{"compound": "TiPtSi", "space_group": "Pnma", "method": "r2SCAN+rVV10", "calculated band gap [eV]": 0.0}
{"compound": "Fe2PtB2", "space_group": "P4/mbm", "method": "PBEsol+DMFT", "calculated band gap [eV]": 0.0}